Simulation summary

crystal, space group, case, method, remark, surface energy [J/m2]
WPrN3(111), Pna21, -, DFT-r2SCAN, -, 1.54
Re5NbTe8(001), P1, -, r²SCAN+rVV10, -, 0.39
Pb2Te7O16(110), C2, -, DFT-r2SCAN, -, 0.36
VTc2Si, P4/mmm, (110) surface, DFT-PBEsol, -, 2.59
disilicon dinitride oxide(100), Aea2, -, DFT-r2SCAN, -, 2.35
Bi3AgO6(011), P21/c, -, DFT-r2SCAN, may be polar, 0.64
CuInTe2, I-42d, (102) surface, r²SCAN+rVV10, -, 0.51
IrMo5B4(111), P4/m, -, DFT-r2SCAN, -, 2.78
Cs2TlSb3As4, P212121, (011) surface, r²SCAN+rVV10, -, 0.22
Zn3Ni3Ge4(411), Im-3m, non-spin-polarized, DFT-r2SCAN, -, 1.06
MgPt5Si, P4/mmm, (113) surface, DFT-r2SCAN, -, 1.80
lead hafnium oxide(01-15), R3c, -, DFT-r2SCAN, -, 1.16
In2Ni2O7(111), Fd-3m, non-spin-polarized, r²SCAN+U, may be polar, 1.62
Co2NiB, Pnma, (011) surface, DFT-r2SCAN, -, 2.60
dimolybdenum boride(115), Fddd, -, DFT-r2SCAN, -, 3.24
Ta4PtP, P4/mcc, (111) surface, DFT-r2SCAN, -, 2.41